r2SCAN+rVV10 gives Pm-3m BaZrO3(100) with an Im-3m Na(100) overlayer a shortest distance across of 2.68 Å and an interface dipole of 0.747 eV.

r2SCAN+rVV10 predicts that P63/mmc InSe(0001) with an Im-3m V(110) overlayer has a shortest distance across of 2.40 Å and an interface dipole of -0.0597 eV.

r2SCAN+rVV10 gives F-43m YNiSb(100) with a Fm-3m Ag(100) overlayer a shortest distance across of 2.56 Å and an interface dipole of 0.664 eV.

r2SCAN+rVV10 gives F-43m CdS(110) with a C2/m TaAs2(20-1) overlayer a shortest distance across of 2.32 Å and an interface dipole of 0.262 eV.

r2SCAN+rVV10 predicts that P-3m1 BaMg2Sb2(10-11) with a Fm-3m Ag(100) overlayer, coincidence cell 3 has a shortest distance across of 2.68 Å and an interface dipole of 1.21 eV.

r2SCAN+rVV10 predicts that Pnma Ru2Si(001) on Cmc21 HfGeTe4(010) has a shortest distance across of 2.49 Å and an interface dipole of 0.386 eV.

r2SCAN+rVV10 gives P42/nmc ZrO2(001) with an Im-3m Nb(110) overlayer, coincidence cell 3 a shortest distance across of 2.15 Å and an interface dipole of 0.482 eV.

r2SCAN+rVV10 gives Amm2 BaTiO3(100) with a Fd-3m C(100) overlayer a shortest distance across of 1.43 Å.

r2SCAN+rVV10 predicts that P41212 SiO2(100) with a F-43m GaAs(110) overlayer has a shortest distance across of 1.83 Å.

r2SCAN+rVV10 gives F-43m BeTe(110) with an I4/mcm Mo5Si3(110) overlayer a shortest distance across of 2.22 Å and an interface dipole of 0.405 eV.

r2SCAN+rVV10 gives I-42d AgGaTe2(101) with a R-3m PtCoO2(0001) overlayer, coincidence cell 2 a shortest distance across of 2.30 Å and an interface dipole of 0.0376 eV.

r2SCAN+rVV10 gives I23 Bi12GeO20(100) with a Fm-3m Ag(111) overlayer, coincidence cell 3 a shortest distance across of 2.36 Å and an interface dipole of 0.574 eV.